{"compound": "Ag₂ZnSiTe₄", "space_group": "I4̄", "system": "temperature: 600, bands: hse06, carriers: electrons, doping: 19", "method": "r2SCAN's bands fitted to HSE06's (with spin-orbit coupling)", "HSE06+SOC band gap of the bands used [eV]": 1.34}
{"compound": "NiZnAs", "space_group": "F4̄3m", "system": "spin-orbit: if heavy", "method": "r2SCAN with the coupling to phonons", "Sommerfeld coefficient γ (r2SCAN, SOC-corrected where applicable) [mJ/(mol K²)]": 6.35}
{"compound": "AgGaSi₂As₄", "space_group": "I4̄", "system": "(110) surface plane", "method": "r2SCAN meta-GGA", "remark": "may be polar", "E_surf [J/m2]": 0.7}
{"compound": "Cr₉C₇N₂", "space_group": "P6̄m2", "method": "DFT (PBEsol)", "electron-phonon resistivity at 300 K along the direction of highest conductivity [μΩ cm]": 5.85, "maximum-to-minimum directional resistivity ratio": 1.49, "ρph(77 K) from Ziman's resistivity formula [μΩ cm]": 0.14, "temperature coefficient of the phonon-limited resistivity at 300 K [% per K]": 0.570, "Drude relaxation time at 300 K [fs]": 59.1, "ħω_p (PBEsol) [eV]": 3.33}
{"compound": "CsNbWO₆", "space_group": "Cc", "method": "r2SCAN meta-GGA", "crystallographic density Dx [g/cm^3]": 5.92, "energy relative to competing phases [meV per atom]": -33, "energy of cohesion [eV atom⁻¹]": 6.22}
{"compound": "Na₂InBi", "space_group": "Fm3̄m", "method": "HSE06 hybrid DFT", "theoretical band-gap energy [eV]": 0.0}
{"compound": "Sc₄Ga₄Ti₇GeNb₄Sb₄O₄₈", "space_group": "Cm", "system": "(100) surface plane", "method": "r2SCAN meta-GGA", "E_surf [J/m2]": 1.1}
{"compound": "Ca2SnO4", "space_group": "Pbca", "system": "(010) surface", "method": "r2SCAN meta-GGA", "E_surf [J/m2]": 1.2}
{"compound": "CaB₂O₄", "space_group": "P2₁", "method": "r2SCAN meta-GGA", "maximum phonon frequency ω_max at the Gamma point (no NAC) [cm⁻¹]": 1158, "strongest IR line intensity at 770–1250 cm⁻¹ normalized to the sum over the entire spectrum [%]": 9, "IIR of the most intense line in the range 770–1250 cm⁻¹ [km/mol per formula unit]": 643, "integrated infrared intensity per unit volume over the 770–1250 cm⁻¹ region [km/mol per Å³]": 67.05, "frequency of the most intense IR-active phonon from 770 to 1250 cm⁻¹ [cm⁻¹]": 860}
{"compound": "ilmenite-type NaNbO3", "space_group": "R-3", "method": "r2SCAN meta-GGA", "bulk modulus B [GPa]": 87, "expt.": "NaNbO3 (Pbcm): bulk modulus = 157.5 GPa (298 K)"}
{"compound": "NiF₂", "space_group": "Pbcn", "method": "HSE06 hybrid DFT", "theoretical band-gap energy [eV]": 6.1, "expt.": "NiF2 (P42/mnm): band gap = 9.0 eV"}
{"compound": "beta-Sb₂O₃", "system": "(120) surface plane", "method": "r2SCAN+rVV10", "E_surf [J/m2]": 0.4}
{"compound": "NdLuSc₂O₆", "space_group": "Ibca", "method": "DD-RSH-CAM", "remark": "4f levels left out", "theoretical DD-RSH-CAM minimum direct gap minus fundamental gap [eV]": 0.09}
{"compound": "Ti2O3(TeO3)", "space_group": "P21/c", "method": "r2SCAN+rVV10", "crystallographic density Dx [g/cm^3]": 4.90, "energy relative to competing phases [meV per atom]": 66, "energy of cohesion [eV atom⁻¹]": 5.84}
{"compound": "TaAu", "space_group": "P4/nmm", "method": "r2SCAN meta-GGA", "heat of formation [eV atom⁻¹]": -0.1}
{"compound": "TlIn3S3", "space_group": "Pnnm", "method": "r2SCAN meta-GGA", "heat of formation [eV atom⁻¹]": -0.6}
{"compound": "Ra₆IrPt", "space_group": "R3", "method": "r2SCAN meta-GGA", "net spin moment [Bohr magnetons per atom]": 0.0}
{"compound": "MnNiAl₂", "space_group": "P4/mmm", "method": "r2SCAN meta-GGA", "crystallographic density Dx [g/cm^3]": 5.44, "energy relative to competing phases [meV per atom]": 7, "energy of cohesion [eV atom⁻¹]": 4.26, "electronic density of states at the Fermi level N(EF) [per eV per atom]": 0.42}
{"compound": "Ag₂TiO₃", "space_group": "P6₃", "method": "r2SCAN+U", "crystallographic density Dx [g/cm^3]": 6.50, "energy relative to competing phases [meV per atom]": -9}
{"compound": "InCr₂Te₄", "space_group": "Fd3̄m", "method": "r2SCAN meta-GGA", "theoretical band-gap energy [eV]": 0.0}
{"compound": "HfTaW₃C₂", "space_group": "I4mm", "method": "r2SCAN meta-GGA", "net spin moment [Bohr magnetons per atom]": 0.0}
{"compound": "CrO2", "space_group": "Pbcn", "method": "r2SCAN+rVV10", "maximum local magnetic moment [Bohr magnetons]": 1.86, "magnetic polarization J [T]": 0.84, "absolute DOS spin polarization at EF [%]": 100, "lowest energy among non-FM spin configurations, referenced to FM [meV per magnetic atom]": 62, "expt.": "CrO2 (rutile, P42/mnm): saturation magnetisation = 0.647 T (293 K)"}
{"compound": "GaSnNbO6", "space_group": "P-421m", "method": "HSE06 hybrid DFT", "theoretical smallest direct band-gap energy Eg,dir [eV]": 3.90, "crystallographic density Dx [g/cm^3]": 6.22, "energy relative to competing phases [meV per atom]": 57}
{"compound": "Li₂Pd₃B", "space_group": "P4₁32", "method": "r2SCAN meta-GGA", "heat of formation [eV atom⁻¹]": -0.4}